Computed values

* Si dangling bond (backed by three O) with added S near the interface of SiO2 on Si0.75Ge0.25(001) strained to Si, 3.6 Å deep in a-SiO2, measured from interface 2: HSE06 (remark: one site in one model; the site was built around H, so may be tight; a lower structure may be missing; not checked against measurements) passivation reaction energy (negative if exothermic) exchanging atoms with orthorhombic S8 (Fermi level at mid-gap of Si0.75Ge0.25) -1.34 eV, passivation reaction energy (negative if exothermic) from H2S, releasing H2 (Fermi level at mid-gap of Si0.75Ge0.25) -0.92 eV